| Compound | Space group | System | Functional | Calculated energy band gap [eV] |
|---|---|---|---|---|
| ordered Sr0.5Ca0.5AuSn | P-3m1 | - | HSE12s | 0.00 |
| Ag2HgGeSe4(100) surface | I-42m | 8.8 Å thick film | vdW-DF-C09 | 0.51 |